With r2SCAN+rVV10, we obtain for the monoclinic polymorph of ZrO2 (space group P21/c) (lattice-matched to the polar phase's (011) plane under 0% biaxial strain, in its own preferred orientation by energy) an average Born effective charge of Zr of 5.34 e and an average Born effective charge of O of -2.67 e.
With r2SCAN+rVV10, we obtain for zirconium-doped HfO2 in the polar Pca2_1 phase, Zr on 75% of cation sites (stress-free, Zr24Hf8O64 SQS supercell, one configuration) an average Born effective charge of Zr of 5.36 e, an average Born effective charge of Hf of 5.26 e and an average Born effective charge of O of -2.67 e.
With r2SCAN+rVV10, we obtain for Zr-doped monoclinic (P21/c) HfO2 with 50% of the cation sites substituted, the dopants filling adjacent cation planes in turn, normal to the polar phase's c axis (variable-cell relaxation to zero stress, Hf16Zr16O64 supercell) an average Born effective charge of Zr of 5.24 e, an average Born effective charge of Hf of 5.20 e and an average Born effective charge of O of -2.61 e.
With r2SCAN+rVV10, we obtain for monoclinic (P21/c) HfO2 with Zr on 25% of cation sites, the dopants filling adjacent cation planes in turn, normal to the polar phase's b axis (variable-cell relaxation to zero stress, Hf24Zr8O64 supercell) an average Born effective charge of Zr of 5.21 e, an average Born effective charge of Hf of 5.17 e and an average Born effective charge of O of -2.59 e.
Calculations on polar orthorhombic (Pca21) HfO2 with Zr on 75% of the cation sites, with the dopants filling adjacent cation planes in turn, normal to the polar phase's b axis (stress-free, Zr24Hf8O64 cell) with r2SCAN+rVV10 yield an average Born effective charge of Zr of 5.35 e, an average Born effective charge of Hf of 5.29 e and an average Born effective charge of O of -2.67 e.
With r2SCAN+rVV10, we obtain for polar orthorhombic (Pca21) ZrO2 with Se on 1.56% of the anion sites (variable-cell relaxation to zero stress, Zr32O63Se supercell) an average Born effective charge of Zr of 5.38 e, an average Born effective charge of O of -2.70 e and an average Born effective charge of Se of -1.71 e.